First-principles data

otherwise H-terminated Si(001)-2×1, band of the rock of SbH2 bonded to Ge (one mode per cell) at the reacting site after the step SbH3(g) → SbH2* + H* (at the two atoms of one dimer (bare Ge and bare Ge)), 2.4 nm² cell | rev-vdW-DF2 (remark: the product may have lower forms) | harm. freq. 491 cm⁻¹